## monoclinic barium indium oxide [No. 12]
SevenNet-l3i5 (machine-learned potential) results
shear modulus (Hill average): 32.61 GPa
Young's modulus (Hill average): 84.19 GPa
Poisson's ratio (Hill average): 0.291
longitudinal speed of sound in a polycrystal: 4.308 km/s
transverse speed of sound in a polycrystal: 2.340 km/s
elastic Debye temperature: 296.0 K

## trigonal Ta2W2MoN5 [No. 156]
PET-OMat-S (machine-learned potential) results
shear modulus (Hill average): 159.2 GPa
Young's modulus (Hill average): 413.7 GPa
elastic constant C11: 584.4 GPa
elastic constant C12: 197.0 GPa
elastic constant C13: 233.7 GPa
elastic constant C33: 601.8 GPa

## monoclinic Fe6Co3SiGe2 [No. 12]
PET-OMat-S (machine-learned potential) results
shear modulus (Hill average): 47.26 GPa
Young's modulus (Hill average): 129.1 GPa
highest zone-centre vibration of the computed cell: 329.6 cm⁻¹
energy of mixing from Fe2CoGe and Fe2CoSi in the P4/mmm structure: 3.100 meV/atom
Poisson's ratio (Hill average): 0.366
longitudinal speed of sound in a polycrystal: 5.229 km/s

## orthorhombic Mg3MoAs4 [No. 31]
GGA-PBEsol results
shear modulus (Hill average): 8.12 GPa
Young's modulus (Hill average): 23.09 GPa
Poisson's ratio (Hill average): 0.422
longitudinal speed of sound in a polycrystal: 3.992 km/s
transverse speed of sound in a polycrystal: 1.467 km/s

## In2SnTe5 [P1]
GGA-PBEsol results
shear modulus (Hill average): 9.11 GPa
Young's modulus (Hill average): 23.19 GPa
Poisson's ratio (Hill average): 0.273
longitudinal speed of sound in a polycrystal: 2.312 km/s
transverse speed of sound in a polycrystal: 1.292 km/s

## orthorhombic MgZnGeO4 [No. 74]
PET-OMat-S+D3(BJ) (machine-learned potential) results
shear modulus (Hill average): 84.57 GPa
Young's modulus (Hill average): 215.2 GPa
Poisson's ratio (Hill average): 0.272
longitudinal speed of sound in a polycrystal: 7.272 km/s
transverse speed of sound in a polycrystal: 4.068 km/s
elastic Debye temperature: 615.6 K

## SnPtS3Se [Cm]
MACE-MPA-0+D3(BJ) (machine-learned potential) results
shear modulus (Hill average): 25.47 GPa
Young's modulus (Hill average): 65.67 GPa
Poisson's ratio (Hill average): 0.289

## trigonal Ba2Ca2O2SeTe [No. 156]
SevenNet-0 (machine-learned potential) results
shear modulus (Hill average): 14.35 GPa
Young's modulus (Hill average): 38.65 GPa
elastic constant C11: 61.89 GPa
elastic constant C12: 34.44 GPa
elastic constant C13: 33.33 GPa
elastic constant C33: 53.41 GPa

## In3Al3NP5 [P3m1]
GFN1-xTB (tight binding) results
shear modulus (Hill average): 28.12 GPa
Young's modulus (Hill average): 74.34 GPa
elastic constant C11: 115.2 GPa
elastic constant C12: 52.09 GPa
elastic constant C13: 43.07 GPa
elastic constant C33: 119.7 GPa

## Sr2NiSi3 [Pmm2]
SevenNet-l3i5 (machine-learned potential) results
shear modulus (Hill average): 27.75 GPa
Young's modulus (Hill average): 72.32 GPa
Poisson's ratio (Hill average): 0.303
longitudinal speed of sound in a polycrystal: 4.979 km/s
transverse speed of sound in a polycrystal: 2.647 km/s
elastic Debye temperature: 313.2 K

## TaSi2C3 [I-4m2]
SevenNet-l3i5 (machine-learned potential) results
shear modulus (Hill average): 25.69 GPa
Young's modulus (Hill average): 73.41 GPa
elastic constant C11: 328.3 GPa
elastic constant C12: 53.34 GPa
elastic constant C13: 130.0 GPa
elastic constant C33: 255.2 GPa

## tetragonal MnIrCu2 [No. 139]
SevenNet-0 (machine-learned potential) results
shear modulus (Hill average): 46.24 GPa
Young's modulus (Hill average): 125.1 GPa
elastic constant C11: 185.6 GPa
elastic constant C12: 155.6 GPa
elastic constant C13: 108.7 GPa
elastic constant C33: 174.3 GPa

## monoclinic Cu2AgAl3O6 [No. 12]
PET-OMAD-S (machine-learned potential) results
shear modulus (Hill average): 70.66 GPa
Young's modulus (Hill average): 186.4 GPa
highest zone-centre vibration of the computed cell: 727.6 cm⁻¹
energy of mixing from CuAlO2 and AgAlO2 in the R-3m structure: 14.50 meV/atom
Poisson's ratio (Hill average): 0.319
longitudinal speed of sound in a polycrystal: 6.921 km/s

## orthorhombic ordered Zr0.5Ti0.5TaMo3 [No. 38]
MACE-MPA-0 (machine-learned potential) results
shear modulus (Hill average): 73.45 GPa
Young's modulus (Hill average): 198.5 GPa
highest zone-centre vibration of the computed cell: 246.0 cm⁻¹
energy of mixing from TiTaMo3 and ZrTaMo3 in the Fmm2 structure: 1.131 meV/atom
Poisson's ratio (Hill average): 0.351
longitudinal speed of sound in a polycrystal: 5.487 km/s

## rhombohedral BeMn3Se4 [No. 160]
PET-OMat-S (machine-learned potential) results
remark: not the ground state
shear modulus (Hill average): 16.17 GPa
Young's modulus (Hill average): 43.63 GPa
elastic constant C11: 67.52 GPa
elastic constant C12: 31.24 GPa
elastic constant C13: 36.67 GPa
elastic constant C33: 97.29 GPa

## rhombohedral La2GaFeO6 [No. 148]
PET-OMat-S (machine-learned potential) results
remark: not the ground state
shear modulus (Hill average): 71.55 GPa
Young's modulus (Hill average): 186.2 GPa
elastic constant C11: 262.5 GPa
elastic constant C12: 128.7 GPa
elastic constant C13: 93.75 GPa
elastic constant C33: 252.4 GPa

## tetragonal CdLaCuGa2 [No. 119]
MACE-MPA-0 (machine-learned potential) results
shear modulus (Hill average): 35.56 GPa
Young's modulus (Hill average): 90.82 GPa
elastic constant C11: 115.1 GPa
elastic constant C12: 36.64 GPa
elastic constant C13: 53.62 GPa
elastic constant C33: 93.61 GPa

## Mo6CoCu [Pm-3]
MACE-MPA-0 (machine-learned potential) results
shear modulus (Hill average): 90.90 GPa
Young's modulus (Hill average): 244.5 GPa
elastic constant C11: 439.2 GPa
elastic constant C12: 174.6 GPa
elastic constant C44: 70.42 GPa
Poisson's ratio (Hill average): 0.345

## monoclinic Sr2HgO2Br2 [No. 12]
MACE-MPA-0 (machine-learned potential) results
shear modulus (Hill average): 9.97 GPa
Young's modulus (Hill average): 27.50 GPa
Poisson's ratio (Hill average): 0.380
longitudinal speed of sound in a polycrystal: 3.054 km/s
transverse speed of sound in a polycrystal: 1.345 km/s
elastic Debye temperature: 155.8 K

## A15 Nb3Os
PET-OMAD-S (machine-learned potential) results
shear modulus (Hill average): 92.00 GPa
Young's modulus (Hill average): 240.7 GPa
elastic constant C11: 363.4 GPa
elastic constant C12: 131.8 GPa
elastic constant C44: 78.85 GPa
Poisson's ratio (Hill average): 0.308

## hexagonal Ti2PtCuAl2 [No. 187]
EAM (force field) results
shear modulus (Hill average): 19.56 GPa
Young's modulus (Hill average): 54.88 GPa
elastic constant C11: 128.6 GPa
elastic constant C12: 87.22 GPa
elastic constant C13: 56.23 GPa
elastic constant C33: 196.7 GPa

## orthorhombic ordered RaBe2As0.5P1.5 [No. 38]
PET-MAD-S 1.6 (machine-learned potential) results
shear modulus (Hill average): 38.80 GPa
Young's modulus (Hill average): 95.64 GPa
highest zone-centre vibration of the computed cell: 542.4 cm⁻¹
energy of mixing from RaBe2P2 and RaBe2As2 in the I4/mmm structure: -1.416 meV/atom
Poisson's ratio (Hill average): 0.232
longitudinal speed of sound in a polycrystal: 4.480 km/s

## Mo2Co5NiAl4 [I4/mmm]
SevenNet-l3i5 (machine-learned potential) results
shear modulus (Hill average): 70.22 GPa
Young's modulus (Hill average): 189.5 GPa
highest zone-centre vibration of the computed cell: 375.3 cm⁻¹
energy of mixing from MoNi3Al2 and MoCo3Al2 in the P4/mmm structure: 5.052 meV/atom
Poisson's ratio (Hill average): 0.349
longitudinal speed of sound in a polycrystal: 6.464 km/s

## tetragonal ordered Sr0.5Ca1.5Li [No. 99]
PET-MAD-S 1.6 (machine-learned potential) results
shear modulus (Hill average): 10.21 GPa
Young's modulus (Hill average): 25.02 GPa
elastic constant C11: 27.65 GPa
elastic constant C12: 4.70 GPa
elastic constant C13: 11.98 GPa
elastic constant C33: 24.45 GPa

## BaGaAs [P3m1]
PET-OMAD-S (machine-learned potential) results
shear modulus (Hill average): 19.66 GPa
Young's modulus (Hill average): 51.17 GPa
elastic constant C11: 68.76 GPa
elastic constant C12: 26.43 GPa
elastic constant C13: 35.45 GPa
elastic constant C33: 54.99 GPa

## orthorhombic SrAl2GaGe [No. 44]
PET-MAD-S 1.6 (machine-learned potential) results
shear modulus (Hill average): 26.81 GPa
Young's modulus (Hill average): 68.83 GPa
Poisson's ratio (Hill average): 0.284
longitudinal speed of sound in a polycrystal: 4.527 km/s
transverse speed of sound in a polycrystal: 2.487 km/s
elastic Debye temperature: 295.7 K

## tetragonal AuCu6Zn [No. 123]
MACE-MPA-0 (machine-learned potential) results
shear modulus (Hill average): 42.07 GPa
Young's modulus (Hill average): 113.8 GPa
elastic constant C11: 202.6 GPa
elastic constant C12: 71.28 GPa
elastic constant C13: 114.5 GPa
elastic constant C33: 147.4 GPa

## InAl2B2N5 [Imm2]
PET-OMat-S (machine-learned potential) results
shear modulus (Hill average): 124.0 GPa
Young's modulus (Hill average): 312.0 GPa
Poisson's ratio (Hill average): 0.258
longitudinal speed of sound in a polycrystal: 9.082 km/s
transverse speed of sound in a polycrystal: 5.184 km/s
elastic Debye temperature: 813.4 K

## Li3AgGe2O6 [P21]
SevenNet-0 (machine-learned potential) results
shear modulus (Hill average): 24.99 GPa
Young's modulus (Hill average): 66.35 GPa
highest zone-centre vibration of the computed cell: 768.7 cm⁻¹
Poisson's ratio (Hill average): 0.327
longitudinal speed of sound in a polycrystal: 4.858 km/s
transverse speed of sound in a polycrystal: 2.461 km/s

## hexagonal Be5Ti [No. 191]
SevenNet-l3i5 (machine-learned potential) results
shear modulus (Hill average): 78.89 GPa
Young's modulus (Hill average): 189.9 GPa
elastic constant C11: 206.5 GPa
elastic constant C12: 90.84 GPa
elastic constant C13: 41.90 GPa
elastic constant C33: 204.4 GPa

## orthorhombic Nb3CN2 [No. 38]
PET-OMat-S (machine-learned potential) results
shear modulus (Hill average): 148.3 GPa
Young's modulus (Hill average): 376.6 GPa
Poisson's ratio (Hill average): 0.270
longitudinal speed of sound in a polycrystal: 7.976 km/s
transverse speed of sound in a polycrystal: 4.479 km/s
elastic Debye temperature: 649.3 K

## monoclinic InAl3N3Sb [No. 6]
SevenNet-0 (machine-learned potential) results
remark: doubtful: it relaxed to a cell whose proportions differ from the given one's by over 8%
shear modulus (Hill average): 16.29 GPa
Young's modulus (Hill average): 44.09 GPa
Poisson's ratio (Hill average): 0.353
longitudinal speed of sound in a polycrystal: 4.038 km/s
transverse speed of sound in a polycrystal: 1.923 km/s
elastic Debye temperature: 250.7 K